First-principles data

BN [P42/mnm], carriers: holes | a thermal average over PBEsol's bands (fitted to HSE06's) | conductivity effective mass of holes from the HSE06 band structure 0.846 m₀
PdO₂ [Pnnm] | a thermal average over PBEsol's bands (fitted to HSE06's, with spin-orbit coupling) | conductivity effective mass of holes from the HSE06 band structure 1.616 m₀
RuBr₂ [P3̄m1], carriers: holes | a thermal average over PBEsol's bands (fitted to HSE06's, with spin-orbit coupling) | conductivity effective mass of holes from the HSE06 band structure 1.507 m₀
WMoSe4 [P-6m2], carriers: holes | a thermal average over PBEsol's bands (fitted to HSE06's) | conductivity effective mass of holes from the HSE06 band structure 0.750 m₀